DFT results

## amorphous In-Ga-Zn oxide (In:Ga:Zn = 3:1:2), Ga atom (neighbours O at 1.82, 1.83, 1.86 and 1.90 Å; nearest metal Ga at 3.13 Å), defect-free, quenched sample 3
HSE06 ΔSCF on r2SCAN geometries results
remark: not checked against measurements; a learned potential made the glass
core-level Ga 2p binding-energy shift (relative to its element's mean in the defect-free film): 0.16 eV

## amorphous InGaZnO4, Ga atom (neighbours O at 1.82, 1.84, 1.84 and 1.87 Å; nearest metal Ga at 3.08 Å), defect-free, quenched sample 2
LAK ΔSCF on r2SCAN geometries results
remark: not checked against measurements; a learned potential made the glass
core-level Ga 2p binding-energy shift (relative to its element's mean in the defect-free film): -0.06 eV

## amorphous InGaZnO_x (In/Ga/Zn molar ratio 4/2/3), Ga atom (neighbours O at 1.83, 1.89, 1.91, 1.99 and 2.17 Å; nearest metal Zn at 2.86 Å), defect-free, quenched sample 2
HSE06 ΔSCF on r2SCAN geometries results
remark: not checked against measurements; a learned potential made the glass
core-level Ga 2p binding-energy shift (relative to its element's mean in the defect-free film): 0.07 eV

## gallium nitride, S_N, charge +1, atom: Ga with 3 N at 1.91 Å and 1 S at 2.25 Å, 2.3 Å from the defect
HSE06 ΔSCF on r2SCAN geometries results
remark: such values missed their lab check, which had only other elements
core-level Ga 2p binding-energy shift (relative to the perfect crystal): 0.75 eV

## amorphous Ga-Zn oxide (Ga:Zn = 2:1), Ga atom (with a share of the trapped electrons; neighbours O at 1.90, 1.95 and 1.95 Å; nearest metal Ga at 2.50 Å; 1.09 Å from the defect) at an O vacancy holding one H (charge -1; as H on metal; the missing O was bonded to 2 Ga and 2 Zn; nearest metals Ga at 1.1 Å, Ga at 1.7 Å, Zn at 2.5 Å, Ga at 3.2 Å and Zn at 3.4 Å)
LAK ΔSCF on r2SCAN geometries results
remark: not checked against measurements; a learned potential made the glass; metals trap two of the electrons, and in HSE06 such forms are almost never as stable as charge +1; includes a lasting rearrangement of the glass; without the cell's charged background, about 0.2 eV higher per unit of positive charge
core-level Ga 2p binding-energy shift (relative to its element's mean in the defect-free film): -0.36 eV

## amorphous In-Ga mixed oxide with a molar In-to-Ga ratio of 1:5, Ga atom (neighbours O at 1.92, 1.95, 1.97, 1.99, 2.10 and 2.32 Å; nearest metal Ga at 3.13 Å), defect-free, quenched sample 2
HSE06 ΔSCF on r2SCAN geometries results
remark: not checked against measurements; a learned potential made the glass
core-level Ga 2p binding-energy shift (relative to its element's mean in the defect-free film): 0.30 eV

## amorphous InGaZnO_x (In/Ga/Zn molar ratio 2/3/1), Ga atom (neighbours O at 1.87, 1.90, 1.91, 1.98 and 2.05 Å; nearest metal Zn at 2.66 Å), defect-free, quenched sample 2
HSE06 ΔSCF on r2SCAN geometries results
remark: not checked against measurements; a learned potential made the glass
core-level Ga 2p binding-energy shift (relative to its element's mean in the defect-free film): 0.21 eV

## amorphous In-Ga-Zn oxide (In:Ga:Zn = 1:3:2), Ga atom (neighbours O at 1.83, 1.88 and 1.89 Å; H at 1.58 Å; nearest metal Ga at 2.99 Å; 1.58 Å from the defect) at an O vacancy holding two H (charge 0; as two H on metals; the missing O was bonded to 2 Ga and 1 Zn; nearest metals Ga at 1.7 Å, Zn at 2.0 Å, Ga at 2.0 Å, Ga at 3.1 Å and In at 3.4 Å)
HSE06 ΔSCF on r2SCAN geometries results
remark: not checked against measurements; a learned potential made the glass
core-level Ga 2p binding-energy shift (relative to its element's mean in the defect-free film): -0.24 eV

## amorphous Ga2O3, Ga atom (neighbours O at 1.82, 1.89, 1.90, 2.04 and 2.16 Å; nearest metal Ga at 3.03 Å; 2.69 Å from the defect) at interstitial H (charge +1; as a hydroxyl; nearest metals Ga at 2.4 Å, Ga at 2.5 Å, Ga at 2.7 Å, Ga at 3.1 Å and Ga at 3.3 Å)
LAK ΔSCF on r2SCAN geometries results
remark: not checked against measurements; a learned potential made the glass; includes a lasting rearrangement of the glass; without the cell's charged background, about 0.2 eV higher per unit of positive charge
core-level Ga 2p binding-energy shift (relative to its element's mean in the defect-free film): -0.13 eV

## amorphous In-Ga oxide (In:Ga = 3:1), Ga atom (neighbours O at 1.81, 1.82, 1.85 and 1.91 Å; nearest metal In at 3.05 Å; 3.91 Å from the defect) at interstitial H (charge +1; as a hydroxyl; nearest metals In at 2.8 Å, Ga at 2.9 Å, In at 2.9 Å, In at 3.1 Å and In at 3.1 Å)
r2SCAN ΔSCF results
remark: not checked against measurements; a learned potential made the glass; includes a lasting rearrangement of the glass; without the cell's charged background, about 0.2 eV higher per unit of positive charge
core-level Ga 2p binding-energy shift (relative to its element's mean in the defect-free film): 0.18 eV

## Al2O3/cation-terminated In0.5Ga0.5As(001), Ga atom (bonded to 2 O at 1.90 to 1.93 Å and 2 As at 2.42 to 2.47 Å; 1.0 Å into the In0.5Ga0.5As from the interface) in a stack
r2SCAN ΔSCF on HSE06 geometries results
remark: atoms' shifts narrowly missed their lab check; one small model of the interface; the alloy is an ordered stand-in
core-level Ga 2p binding-energy shift (relative to the mean line inside the In0.5Ga0.5As): 0.18 eV

## amorphous SiO2 on the (010) surface of β-Ga2O3, Ga atom (bonded to 6 O at 1.83 to 2.13 Å; 0.7 Å into the β-Ga2O3 from the interface) in a stack
r2SCAN ΔSCF on HSE06 geometries results
remark: atoms' shifts narrowly missed their lab check; one small model of the interface
core-level Ga 2p binding-energy shift (relative to the mean line inside the β-Ga2O3): -0.65 eV

## α-quartz SiO2 in P3221, Ga on Si's site next to Ge on Si's site, charge -1, atom: Ga with 4 O at 1.81 to 1.83 Å, part of the defect
HSE06 ΔSCF on r2SCAN geometries results
remark: such values missed their lab check, which had only other elements
core-level Ga 2p binding-energy shift (relative to Ga on Si's site at charge -1): 0.04 eV

## amorphous InGaZnO_x (In/Ga/Zn molar ratio 1/3/6), Ga atom (neighbours O at 1.84, 1.88 and 1.93 Å; H at 1.56 Å; nearest metal Zn at 3.02 Å; 1.56 Å from the defect) at an O vacancy holding one H (charge -1; as H on metal; the missing O was bonded to 2 Ga and 2 Zn; nearest metals Ga at 1.8 Å, Ga at 2.2 Å, Zn at 2.4 Å, Zn at 2.6 Å and Zn at 2.9 Å)
r2SCAN ΔSCF results
remark: not checked against measurements; a learned potential made the glass; metals trap two of the electrons, and in HSE06 such forms are almost never as stable as charge +1; without the cell's charged background, about 0.2 eV higher per unit of positive charge
core-level Ga 2p binding-energy shift (relative to its element's mean in the defect-free film): 0.22 eV

## amorphous InGaZnO_x (In/Ga/Zn molar ratio 2/1/3), Ga atom (with a share of the trapped electrons; neighbours O at 1.83, 1.89 and 1.95 Å; nearest metal In at 2.63 Å; 2.14 Å from the defect) at an O vacancy holding one H (charge -1; as H on metal; the missing O was bonded to 2 In, 1 Ga and 1 Zn; nearest metals In at 2.1 Å, Zn at 2.1 Å, Ga at 2.1 Å, In at 2.2 Å and Zn at 3.3 Å)
r2SCAN ΔSCF results
remark: not checked against measurements; a learned potential made the glass; metals trap two of the electrons, and in HSE06 such forms are almost never as stable as charge +1; includes a lasting rearrangement of the glass; without the cell's charged background, about 0.2 eV higher per unit of positive charge
core-level Ga 2p binding-energy shift (relative to its element's mean in the defect-free film): -0.23 eV

## amorphous InGaZnO_x (In/Ga/Zn molar ratio 3/1/1), Ga atom (with a share of the trapped electrons; neighbours O at 1.83, 1.85 and 1.90 Å; nearest metal In at 2.64 Å; 2.47 Å from the defect) at an O vacancy holding one H (charge -1; as H on metal; the missing O was bonded to 2 In and 2 Zn; nearest metals Zn at 2.0 Å, In at 2.3 Å, In at 2.4 Å, Ga at 2.5 Å and Zn at 2.6 Å)
LAK ΔSCF on r2SCAN geometries results
remark: not checked against measurements; a learned potential made the glass; it may ionize in a larger cell; metals trap two of the electrons, and in HSE06 such forms are almost never as stable as charge +1; without the cell's charged background, about 0.2 eV higher per unit of positive charge
core-level Ga 2p binding-energy shift (relative to its element's mean in the defect-free film): -0.62 eV

## amorphous Al2O3/amorphous InGaZn4O7 heterostructure, Ga atom (bonded to 4 O at 1.83 to 1.88 Å; 3.0 Å into the amorphous InGaZn4O7 from the interface) in a stack
HSE06 ΔSCF results
remark: atoms' shifts narrowly missed their lab check; one small model of the interface
core-level Ga 2p binding-energy shift (relative to the mean line inside the amorphous InGaZn4O7): 0.15 eV

## Si3N4 on polar GaN surfaces, Ga atom (bonded to 3 N at 1.98 to 2.01 Å and 1 Si at 2.52 Å; 0.0 Å from the defect's centre; 0.5 Å into the GaN from the interface at the Ga face (0001) of GaN) at a Ga dangling bond (backed by three N) (charge -1; 0.5 Å into the GaN from the interface at the Ga face (0001) of GaN) in a stack
PBEsol ΔSCF on HSE06 geometries results
remark: atoms' shifts narrowly missed their lab check; one small model of the interface; the defect has rebonded away from its first site
core-level Ga 2p binding-energy shift (relative to the same atom without the defect): -0.41 eV
initial-state part of the Ga 2p shift (relative to the same atom without the defect): -0.29 eV
final-state (screening) part of the Ga 2p shift (relative to the same atom without the defect): -0.12 eV

## amorphous HfO2 on amorphous InGa3Zn2O8, Ga atom (bonded to 5 O at 1.89 to 2.03 Å; 2.1 Å from the defect's centre; 2.5 Å into the amorphous InGa3Zn2O8 from the interface) at an O vacancy (charge 0; 2.5 Å into the amorphous InGa3Zn2O8 from the interface) in a stack
r2SCAN ΔSCF on HSE06 geometries results
remark: atoms' shifts narrowly missed their lab check; one small model of the interface
core-level Ga 2p binding-energy shift (relative to the same atom without the defect): 0.22 eV

## amorphous Ga-Zn oxide (Ga:Zn = 5:1), Ga atom (neighbours O at 1.81, 1.86, 1.90, 1.91 and 2.10 Å; nearest metal Ga at 2.90 Å), defect-free, quenched sample 2
HSE06 ΔSCF on r2SCAN geometries results
remark: not checked against measurements; a learned potential made the glass
core-level Ga 2p binding-energy shift (relative to its element's mean in the defect-free film): -0.03 eV

## amorphous In-Ga mixed oxide with a molar In-to-Ga ratio of 1:1, Ga atom (neighbours O at 1.80, 1.83, 1.87 and 1.91 Å; nearest metal Ga at 3.07 Å), defect-free, quenched sample 1
r2SCAN ΔSCF results
remark: not checked against measurements; a learned potential made the glass
core-level Ga 2p binding-energy shift (relative to its element's mean in the defect-free film): 0.28 eV

## amorphous In-Ga-Zn oxide (In:Ga:Zn = 1:2:1), random atom, defect-free
LAK ΔSCF on r2SCAN geometries results
remark: not checked against measurements; a learned potential made the glass
core-level Ga 2p binding-energy shift (relative to its element's mean in the defect-free film, mean over 8 sites): 0.09 eV
core-level Ga 2p binding-energy shift (relative to its element's mean in the defect-free film, lowest of 8 sites): -0.05 eV
core-level Ga 2p binding-energy shift (relative to its element's mean in the defect-free film, highest of 8 sites): 0.35 eV
scatter (1σ) of the core-level Ga 2p binding-energy shift (over 8 sites): 0.16 eV
core-level In 3d binding-energy shift (relative to its element's mean in the defect-free film, mean over 8 sites): 0.05 eV
core-level In 3d binding-energy shift (relative to its element's mean in the defect-free film, lowest of 8 sites): -0.56 eV